DFT results

PBEsol gives Ag2Ba2BiP (#187) an atomic volume of 28.7 Å³/atom.
PET-OMat-S (machine-learned potential) gives IrPtNi6Si8 (Pm) (+2.4% biaxial strain in the (001) plane) an atomic volume of 13.2 Å³/atom.
PBEsol predicts that AsGaIn2Sb2 (#44) has an atomic volume of 30.3 Å³/atom.
SevenNet-0 (machine-learned potential) predicts that In2NP (#156) has an atomic volume of 20.9 Å³/atom.
PET-OMat-S (machine-learned potential) predicts that rock-salt CGe (under biaxial strain of +1.5% in the (001) plane) has an atomic volume of 10.7 Å³/atom.
r2SCAN predicts that intermetallic AgCu (#156) (under biaxial strain of -1.5% in the (11-20) plane) has an atomic volume of 14.4 Å³/atom.
PET-OMat-S (machine-learned potential) gives LiMg2Mn3O8 (R3m) (at 10 GPa) an atomic volume of 9.8 Å³/atom.
r2SCAN gives the titanium molybdenum carbide TiMoC (#156) an atomic volume of 12.6 Å³/atom.